## rhombohedral Y2CBr2 (R-3m, rhombohedral), Si replacing C, 1 of 7 replaced
PET-OMat-S+D3(BJ) (machine-learned potential) results
energy of substitution: 0.4 eV

## tetragonal CoFeCaC2 (I-4m2, tetragonal), Zr replacing Ca, 1 of 5 replaced
r2SCAN+SOC results
energy of substitution: 0.7 eV

## rock-salt InP (Fm-3m), Sb substituting for P, 1 in 16
MACE-MPA-0 (machine-learned potential) results
energy of substitution: 0.3 eV

## tetragonal TiRb2F5 (P4/mmm, tetragonal), Sn replacing Ti, 1 of 4 replaced
DFT-PBEsol results
energy of substitution: 3.6 eV

## tetragonal Ga2Rh3V (P4/mmm, tetragonal), In replacing Ga, 1 of 8 replaced
mBEEF results
remark: doubtful: it includes the strain energy of another functional's geometry
energy of substitution: 1.2 eV

## cubic ordered Hf0.5Zr0.5V2 (F-43m, cubic), Ti replacing Hf, 1 of 4 replaced
DFT-PBEsol results
energy of substitution: 0.2 eV

## stannite Cu2ZnGeS4 (I-42m), W substituting for Cu, 1 in 8
DFT-PBEsol results
remark: doubtful: a missing or small moment may come from starting with too little spin, or none
energy of substitution: 3.1 eV

## monoclinic Ta2TiC2 (C2/c, monoclinic), N replacing C, 1 of 12 replaced
MACE-MPA-0 (machine-learned potential) results
energy of substitution: -1.2 eV